With HSE06 on r2SCAN geometries, we obtain for an O atom (bonded to 2 In and 1 Ga; 3.18 Å from the defect) at interstitial H (charge +1; as a hydroxyl; nearest metals In at 2.6 Å, In at 2.6 Å, In at 3.0 Å, Ga at 3.0 Å and Zn at 3.3 Å) in InGaZnO₄ (amorphous, low density, 4.75 g/cm³) (remark: such values missed their lab check; a learned potential made the glass; the sign means little, as η is near 1) a NQCC C_Q for ¹⁷O of -5.74 MHz.